## litharge (OPb), (001) plane strained biaxially by +1.5%
LDA results
remark: without LO-TO splitting
top optical phonon: 410 cm⁻¹

## C5HfNNb3Ti2 (space group Cm, monoclinic)
r²SCAN results
volume: 11.0 Å³ per atom

## La2AuCuSe4 (space group Pma2), -3.6% biaxial strain in the (001) plane
PBEsol results
remark: doubtful: differences from other cells or methods may come from unequal k-meshes, smearings or other settings
hole mass (harmonic mean over directions): 0.721 m_e

## BiS2Sb3Te4 (space group R3m, rhombohedral), (001)-plane biaxial strain: +2.4%, cell clamped out of plane
PET-OMat-S+D3(BJ) (machine-learned potential) results
energy relative to the unstrained cell: 10.25 meV/atom
mean in-plane stress, positive in tension: 2.231 GPa

## ordered Si0.5Ge0.25Sn0.25 (space group P3m1, trigonal)
GFN1-xTB (tight binding) results
volume: 24.9 Å³ per atom

## Ga3AlP2As2 (space group Amm2), +1.2% uniaxial strain along [010]
PBE results
lattice constant a: 3.975 Å
lattice constant b: 8.045 Å
lattice constant c: 11.19 Å
density: 4.158 g/cm³
mean distance to the nearest neighbour: 2.422 Å
shortest distance from Al to its first shell of neighbours: 2.397 Å

## MnI2 (space group C2/m), +1.6% uniaxial strain along [010]
rev-vdW-DF2 results
remark: doubtful
mean electron mass: 1.44 electron masses

## ordered Co2Ge0.5Sn0.5 (space group P-6m2, hexagonal), at a pressure of 7.5 GPa
r²SCAN results
volume: 11.9 Å³ per atom

## wurtzite SZn, starting from the wurtzite structure
LAK results
remark: doubtful: it includes the strain energy of another functional's geometry
energy of formation: -1.10 eV per atom
observed: SZn (sphalerite, F-43m): formation enthalpy = -205.98 kJ/mol, or -1.0674 eV/atom (298.15 K)

## CaAl2HfO6 (space group Pmma), Pmma order with 33% unlike pairs
SevenNet-0 (machine-learned potential) results
energy of formation: -3.09 eV per atom

## Se3Sr2Te3Zr2 (space group Amm2, orthorhombic)
PBEsol results
volume: 29.7 Å³ per atom

## zinc-blende GaSb (space group F-43m, cubic)
WC results
volume: 29.2 Å³ per atom

## CSi6 (space group R3m, rhombohedral), -2.25% [11-20] uniaxial strain, lateral dimensions fixed
PET-OMat-S (machine-learned potential) results
energy relative to the unstrained cell: 4.760 meV/atom
uniaxial stress, positive in tension: -3.883 GPa

## AsGa2N (space group P-4m2, tetragonal)
PBE results
shear modulus (Hill average): 45.01 GPa
Young's modulus (Hill average): 116.3 GPa
elastic constant C11: 138.5 GPa
elastic constant C12: 72.71 GPa
elastic constant C13: 70.87 GPa
elastic constant C33: 132.6 GPa

## AlAs2Ga2P (space group P3m1, trigonal)
PBE results
volume: 22.7 Å³ per atom

## GeMgN2 (space group R3m, rhombohedral), (0001) plane strained biaxially by +1.5%
vdW-DF-cx results
energy relative to the unstrained cell: 4.894 meV/atom
mean in-plane stress, positive in tension: 4.160 GPa

## Sr2ZrSnO6 (space group P4/mbm)
LAK results
remark: doubtful
hole mass (harmonic mean over directions): 2.269 m_e

## Zn2SeTe (space group P2)
PBEsol results
energy of formation: -0.38 eV per atom

## purple plague (AuAl2) (space group Fm-3m)
optB88-vdW results
density of states within about 0.2 eV of the Fermi level: 0.310 states/eV per atom
mean Fermi velocity: 10.86 10⁵ m/s
shear modulus (Hill average): 37.62 GPa
Young's modulus (Hill average): 100.7 GPa
elastic constant C11: 138.2 GPa
elastic constant C12: 86.13 GPa

## RbTlPtI6 (space group F-43m), on the lattice of RbKPtI6
HSE06@PBE results
calculated band gap: 0.94 eV

## CuO2Sr (space group P4/mmm, tetragonal), in the unit cell of CaCuO2
PBE results
mean distance to the nearest neighbour: 2.083 Å
mean distance from the Sr site to its 8 nearest neighbours: 2.515 Å

## Cd5MgSe3Te3 (space group P3m1, trigonal)
PET-OMat-S (machine-learned potential) results
lowest optical phonon at the zone centre (negative if imaginary): 19.42 cm⁻¹

## In6NP3Sb2 (space group P3m1), -1.6% uniaxial strain along [1-100]
r²SCAN results
remark: doubtful: the k-mesh, or the interpolation on it, may be too coarse
density of states within about 0.4 eV of the Fermi level: 0.073 states/eV per atom

## C2HfSi (space group P3m1, trigonal), +1% uniaxial strain parallel to [0001]
PBEsol results
lattice constant a: 3.343 Å
lattice constant c: 5.371 Å
density: 7.365 g/cm³
mean distance to the nearest neighbour: 1.948 Å
shortest distance from Hf to its first shell of neighbours: 2.074 Å
longest distance from Hf to its first shell of neighbours: 2.233 Å

## MgCdHf2O6 (space group R3), +2.25% shear strain between [0001] and [11-20]
PBE0@PBE results
calculated band gap: 6.02 eV

## AlB5N3P3 (space group P-6m2, hexagonal)
LDA results
remark: doubtful: it includes the strain energy of another functional's geometry
energy of formation: -0.12 eV per atom

## ordered Cd0.5Hg0.5I2 (space group P-4m2, tetragonal)
HSE06@PBE results
calculated band gap: 2.37 eV

## LaNaO2 (space group R-3m)
PBE results
density: 3.955 g/cm³
mean distance to the nearest neighbour: 2.235 Å
lattice constant a: 3.777 Å
lattice constant c: 19.77 Å
mean distance from the Na site to its 2 nearest neighbours: 2.160 Å

## CMoTi (space group I-4m2, tetragonal), (001) plane strained biaxially by -0.5%
PBE results
density of states within about 0.2 eV of the Fermi level: 0.604 states/eV per atom
energy relative to the unstrained cell: 0.986 meV/atom
mean in-plane stress, positive in tension: -2.215 GPa

## Ag2GaInS4 (space group I-4, tetragonal), -2.4% uniaxial strain parallel to [001]
PBEsol results
calculated band gap: 0.52 eV

## SiGe (space group P63/mmc)
r²SCAN results
remark: doubtful
density of states within about 0.2 eV of the Fermi level: 0.324 states/eV per atom

## HfN6Nb2V3 (space group P3m1, trigonal), +2% [11-20] uniaxial strain, lateral dimensions fixed
PBE results
density of states within about 0.4 eV of the Fermi level: 0.416 states/eV per atom
energy relative to the unstrained cell: 6.151 meV/atom
uniaxial stress, positive in tension: 10.23 GPa